DFT results

Calculations on monoclinic Mg3WO6 (Pc, no. 7) with r²SCAN+U yield an incompressibility of 160 GPa. Calculations on the (100) surface of orthorhombic Cs2TeSe2 (Cmc21, no. 36) with r²SCAN+rVV10 yield a specific surface energy of 0.32 J/m^2. Calculations on the (150) surface of orthorhombic TaW2B (Cmcm, no. 63) with DFT-PBEsol yield a specific surface energy of 3.93 J/m^2. With r²SCAN+D4, we obtain for rhombohedral PtSiS (R3m, no. 160) an enthalpy of formation of -0.63 eV/atom. With r²SCAN+rVV10, we obtain for the (110) surface of tetragonal Ta2W3GeSi9 (I4mm, no. 107) a vacuum work function of 4.30 eV. With DFT-r2SCAN, we obtain for tetragonal Y3InTe6 (I41/amd, no. 141) a G-modulus of 14 GPa and a modulus of elasticity in tension of 36 GPa. With r²SCAN+U, we obtain for monoclinic MgRh2TiO6 (Pc, no. 7) a density ρ of 6.20 g cm⁻³ and a formation energy with respect to competing phases of 53 meV/atom. Calculations on the (201) surface of orthorhombic InSbTe (Pnma, no. 62) with r²SCAN+rVV10 (remark: may be polar) yield a specific surface energy of 0.50 J/m^2. With DFT-r2SCAN, we obtain for orthorhombic BaCuOSe (Cmme, no. 67) a theoretical band-gap energy of 0.00 eV. Calculations on the (211) surface of pyrochlore Gd2Mn2O7 with DFT-r2SCAN yield a VBM depth below vacuum of 4.90 eV. With DFT-r2SCAN, we obtain for the (10-10) surface of ScIn3S6 (P-31c) a specific surface energy of 0.30 J/m^2. With DFT-r2SCAN, we obtain for the (0001) surface of YVB4 (P6/mmm) a specific surface energy of 2.66 J/m^2. Calculations on tetragonal ZnAl2SnAs4 (I-4, no. 82) with DFT-HSE06 yield a theoretical smallest valence-to-conduction band separation at the same k-point of 1.50 eV and a theoretical band gap with SOC of 1.39 eV. Calculations on cubic Sr2NiO4 (Fd-3m, no. 227) with DFT-r2SCAN yield a total magnetic moment per atom of 0.57 Bohr magnetons per atom. With DFT-r2SCAN, we obtain for trigonal YTiSbO6 (P312, no. 149) a total magnetic moment per atom of 0.00 Bohr magnetons per atom. Calculations on SnMoO4 (Cmmm) with DFT-r2SCAN yield a total magnetic moment per atom of 0.00 Bohr magnetons per atom.